Computed values

## Al3Ga2AsSb4 [P1]
r2SCAN meta-GGA results
unit-cell parameter a: 4.290 Å
lattice parameter b: 6.055 Å
c lattice constant: 11.35 Å